Computed values

amorphous Si45Y36Ta19 oxide by a learned potential => density (d) 4.458 g/cm^3, atom density 71.35 atoms/nm³, mean cation co-ordination number 5.256
amorphous Hf0.55Al0.45O1.78 by r2SCAN+rVV10 (remark: a learned potential made the glass) => mass per unit volume 7.236 g/cm^3, Young's modulus 163 GPa, mean number of nearest neighbours around a cation 5.65, average bond distance 1.997 angstrom, E_form -3.52 eV per atom
amorphous Pb50Ti44Bi6 oxide by r2SCAN+rVV10 (remark: a learned potential made the glass) => mass per unit volume 6.766 g/cm^3, Young's modulus 49.7 GPa, mean number of nearest neighbours around a cation 5.24, average bond distance 2.218 angstrom, E_form -2.37 eV per atom
amorphous Zr0.59Cu0.22Hf0.19 by r2SCAN meta-GGA (remark: a learned potential made the glass) => mass per unit volume 8.237 g/cm^3, mean number of nearest neighbours 12.2, average bond distance 3.071 angstrom, E_form 0.0444 eV per atom
amorphous Zn0.5W0.2Ge0.15Si0.15O1.7 by r2SCAN+rVV10 (remark: a learned potential made the glass) => mass per unit volume 5.206 g/cm^3, Young's modulus 64.8 GPa, mean number of nearest neighbours around a cation 4.49, average bond distance 1.873 angstrom, E_form -2.05 eV per atom
amorphous silicon calcium aluminum oxynitride (Ca/(Si+Ca+Al) = 0.28, Al/(Si+Ca+Al) = 0.08, N/(N+O) = 0.4) by r2SCAN+rVV10 (remark: a learned potential made the glass) => mass per unit volume 2.850 g/cm^3, Young's modulus 119 GPa, mean number of nearest neighbours around a cation 4.61, average bond distance 1.976 angstrom, E_form -2.34 eV per atom
amorphous W0.63B0.37 by r2SCAN meta-GGA (remark: a learned potential made the glass) => mass per unit volume 15.99 g/cm^3, mean number of nearest neighbours 11.5, average bond distance 2.603 angstrom, E_form 0.0417 eV per atom
amorphous Sb0.33Se0.67 by r2SCAN+rVV10 (remark: a learned potential made the glass) => mass per unit volume 5.111 g/cm^3, Young's modulus 19.5 GPa, mean number of nearest neighbours 2.51, average bond distance 2.619 angstrom, E_form -0.131 eV per atom
amorphous Ge33S38Te29 by r2SCAN+rVV10 (remark: a learned potential made the glass) => mass per unit volume 4.079 g/cm^3, Young's modulus 20.7 GPa, mean number of nearest neighbours 2.67, average bond distance 2.416 angstrom, E_form -0.136 eV per atom
amorphous Sb36Ge22S31Se11 by r2SCAN+rVV10 (remark: a learned potential made the glass) => mass per unit volume 4.637 g/cm^3, Young's modulus 26.0 GPa, mean number of nearest neighbours 2.84, average bond distance 2.546 angstrom, E_form -0.0921 eV per atom
amorphous Mo55B40Ti5 by r2SCAN meta-GGA (remark: a learned potential made the glass) => mass per unit volume 8.255 g/cm^3, mean number of nearest neighbours 11.5, average bond distance 2.575 angstrom, E_form -0.134 eV per atom
amorphous Si0.31As0.19Te0.13Se0.37 by r2SCAN+rVV10 (remark: a learned potential made the glass) => mass per unit volume 3.758 g/cm^3, Young's modulus 18.4 GPa, mean number of nearest neighbours 2.82, average bond distance 2.386 angstrom, E_form -0.188 eV per atom
amorphous Mo-B-Ti (40 at.% B and 10 at.% Ti, balance Mo) by r2SCAN meta-GGA (remark: a learned potential made the glass) => mass per unit volume 7.942 g/cm^3, mean number of nearest neighbours 11.5, average bond distance 2.578 angstrom, E_form -0.194 eV per atom
amorphous Zr0.5Hf0.27La0.23O1.89 by r2SCAN+rVV10 (remark: a learned potential made the glass) => mass per unit volume 6.706 g/cm^3, Young's modulus 120 GPa, mean number of nearest neighbours around a cation 6.59, average bond distance 2.226 angstrom, E_form -3.72 eV per atom
amorphous In0.2Ge0.05Sb0.45S0.3 by r2SCAN+rVV10 (remark: a learned potential made the glass) => mass per unit volume 5.387 g/cm^3, Young's modulus 35.8 GPa, mean number of nearest neighbours 3.29, average bond distance 2.722 angstrom, E_form -0.179 eV per atom
amorphous Si79Al21 oxide by r2SCAN+rVV10 (remark: a learned potential made the glass) => mass per unit volume 2.321 g/cm^3, Young's modulus 70.9 GPa, mean number of nearest neighbours around a cation 4.00, average bond distance 1.648 angstrom, E_form -2.99 eV per atom